First-principles data

Crystal  Space group  Case  Theory  Result
one Ca atom on free-standing monolayer 1H-MoSe2 with O in place of one Se of the upper face  -  where it lands from below  r2SCAN+rVV10  Bader effective charge of Ca, positive for electron loss 1.11 e; Hirshfeld magnetic moment of Ca 0.56 Bohr magnetons; net magnetic moment (spin) 2 Bohr magnetons; shortest Ca-Se distance 2.83 Å
Cu  Fm-3m  cleavage through a sheet of Ca on Cu sites in the (100) plane, 3.92 Ca per nm² or 1 per 4 primitive cells of the plane, neutral cell, cut between atomic planes 1.79 Å apart, with Ca on the relaxed surface after cleaving  r²SCAN  QTAIM atomic charge q(Ca) 1.36 e; minimum Ca-Cu distance 2.788 Å; height of calcium relative to the outermost substrate atom 1.03 Å